Simulation summary

When an ordered Mg₀.₂Zn₀.₈Se₀.₈Te₀.₂(010) slab (#8) (slab thickness = 6.1 Å) is calculated with HSE06, the calculated E_gap is 3.0 eV.